Compound	Case	Method	Result
Pca2₁ HfO2 with 3.12% Ba on cation sites, compensated by vacancies on 1.56% of O sites	(001) film, +3% biaxial strain, one Hf31BaO63 SQS	r2SCAN+rVV10	effective coordination number of Ba 7.0; mean bond length of Ba 2.624 Å; effective coordination number of Hf 6.3; mean bond length of Hf 2.135 Å; effective coordination number of O 3.2; mean bond length of O 2.137 Å
Pca2₁ ZrO2 with 3.12% Ba on cation sites, compensated by vacancies on 1.56% of O sites	(111) film, +3% biaxial strain, one Zr31BaO63 SQS	r2SCAN+rVV10	effective coordination number of Ba 7.0; mean bond length of Ba 2.618 Å; effective coordination number of Zr 6.3; mean bond length of Zr 2.148 Å; effective coordination number of O 3.2; mean bond length of O 2.150 Å